First-principles data

Within optPBE-vdW, ZrScRh10 (space group C2/m) (-2.25% uniaxial strain along [100]) is found to have a theoretical band gap Eg of 0.00 eV.